DFT results

| Crystal | Space group | System | Functional | Remark | Result |
|---|---|---|---|---|---|
| monoclinic ordered HfSe₁.₅Te₀.₅ | Cm | at 2 GPa | r2SCAN+D3(BJ) | without LO-TO splitting | ω_max(Γ) 219 1/cm |
| tetragonal Cu₄S₄Zr | I-42m | - | r2SCAN+D3(BJ) | - | CBM effective mass 0.79 mₑ |